{"formula": "AgZn2AlTe4", "sg": "I-42m, No. 121", "xc": "r2SCAN+rVV10", "heat of formation [eV atom⁻¹]": -0.46}
{"formula": "ZrTi4Be5", "sg": "P4/mmm", "xc": "DFT (r2SCAN)", "heat of formation [eV atom⁻¹]": -0.14}
{"formula": "LiScO2", "sg": "I41/amd, No. 141", "xc": "r2SCANh", "heat of formation [eV atom⁻¹]": -3.28}
{"formula": "CaNbO4", "sg": "P-1, No. 2", "xc": "HSEsol", "heat of formation [eV atom⁻¹]": -2.79}
{"formula": "B2 NiAl", "sg": "Pm-3m", "xc": "revTPSS", "heat of formation [eV atom⁻¹]": -0.65, "lab value": "formation enthalpy = -117.6 kJ/mol (298 K, solid alloy from solid Ni and Al)"}
{"formula": "La4IrO7", "sg": "C2/m, No. 12", "xc": "DFT (r2SCAN)", "heat of formation [eV atom⁻¹]": -3.16}
{"formula": "CrNb4S8", "sg": "P63/mmc, No. 194", "xc": "r2SCAN+rVV10", "heat of formation [eV atom⁻¹]": -1.33}
{"formula": "FeNbO4", "sg": "C2/m, No. 12", "xc": "r2SCAN+U", "heat of formation [eV atom⁻¹]": -2.47}
{"formula": "Sc3Tc", "sg": "P63/mmc, No. 194", "xc": "DFT (r2SCAN)", "heat of formation [eV atom⁻¹]": -0.04}
{"formula": "Na3Ag8Pb", "sg": "R3m, No. 160", "xc": "DFT (r2SCAN)", "heat of formation [eV atom⁻¹]": -0.05}
{"formula": "Pr2Fe2Si2C", "sg": "C2/m, No. 12", "xc": "DFT (r2SCAN)", "heat of formation [eV atom⁻¹]": -0.51}
{"formula": "Ni5CoS8", "sg": "R-3m, No. 166", "xc": "DFT (r2SCAN)", "heat of formation [eV atom⁻¹]": -0.51}
{"formula": "RbLiCdO2", "sg": "C2/m, No. 12", "xc": "DFT (r2SCAN)", "heat of formation [eV atom⁻¹]": -1.47}
{"formula": "Sr2CuF6", "sg": "Cmce, No. 64", "xc": "r2SCAN+U+rVV10", "heat of formation [eV atom⁻¹]": -3.47}
{"formula": "Pb3As2", "sg": "R-3m, No. 166", "case": "without spin polarization", "xc": "r2SCAN+rVV10", "heat of formation [eV atom⁻¹]": -0.10}
{"formula": "Ba4SbAsO", "sg": "I4mm, No. 107", "xc": "r2SCAN+rVV10", "heat of formation [eV atom⁻¹]": -1.81}